First-principles data

| compound | space group | measured | functional | remark | E$_{form}$ [eV atom⁻¹] |
|---|---|---|---|---|---|
| lithium indate | #166 | - | DFT-PBEsol | - | -1.81 |
| MoReS$_{4}$ | #187 | - | vdW-DF | doubtful: it includes the strain energy of another functional's geometry | -0.64 |
| ordered W$_{0.5}$Mo$_{0.5}$Te$_{2}$ | #6 | - | optB88-vdW | - | -0.15 |
| ZnSnNAs | #160 | - | DFT-PBEsol | - | 0.15 |
| GePb$_{2}$O$_{6}$ | #21 | - | optB88-vdW | doubtful: it includes the strain energy of another functional's geometry | -0.87 |
| LaLuAl$_{2}$O$_{6}$ | #155 | - | SevenNet-l3i5 (machine-learned potential) | - | -3.29 |
| GaAl3O6 | R3 | - | DFT (LDA) | - | -3.07 |
| MnFe$_{2}$ | #164 | - | DFT (LDA) | - | -0.08 |
| Ca3ZnO4 | Imm2 | - | DFT-PBE | - | -2.47 |
| Gd$_{5}$Ga$_{2}$As | #38 | - | PBE+U | - | -0.66 |
| hexagonal GST147 | - | formation enthalpy -0.11687 eV/atom (layered tetradymite-like, 298 K, silver-saturated, extrapolated from 455-505 K, EMF of galvanic cells) | r²SCAN+rVV10 | - | -0.12 |
| trilithium arsenide | #194 | formation enthalpy -340 kJ/mol | DFT-PBE | - | -0.73 |